Calculated properties

Compound & Symmetry & Case & Method & M$_{tot}$ per cell [μB] & Largest atomic spin magnetic moment [μB] \\
\hline
α-Li$_2$O & - & neutral point defect Va$_\text{Li}$, periodic cell with 48 atoms & r²SCAN+rVV10 & 0.970 & 0.084 \\
Ga$_2$AlN$_3$ & P3m1, no. 156 & point defect Ti$_\text{Ga}$ (site 3 of 4), 1/16 substitution & r2SCAN & 0.938 & 0.582 \\
Mg$_2$ZnO$_3$ & P-3m1, no. 164 & point defect Cu$_\text{Zn}$, 1/6 substitution & r2SCAN & 1 & 0.676 \\
PbSb2O6-type CaSb2O6 & P-31m & Ge substituting for Sb, 1 in 16 & revPBE+D3(BJ) & 1 & 0.150 \\